Simulation summary

PBE+D3(BJ) run on Ga2AlSb3 (#44) finished: cell volume per atom = 29.2 A^3/atom
optB88-vdW run on Hf6C5N (#12) finished: calculated electronic band gap = 0.00 eV